Crystal	Symmetry	Case	Theory	Remark	Ionization potential [eV]
rubidium lithium indium chloride (RbLi₂InCl₆)	R-3	(11-20) slab, slab thickness = 6.4 Å	HSE	-	8.08
AsGaInSb	Cm	(010) surface, 8.6 Å thick	LDA	-	4.89
barium beryllium nitride BaBe$_{2}$N$_{2}$	I4/mcm	(101) surface, 4.7 Å thick	r²SCAN+rVV10	-	2.88
NaNiO2	P21/c	(010) surface, 13.5 Å film	HSEsol	doubtful: this k-mesh is coarse for a metal	5.11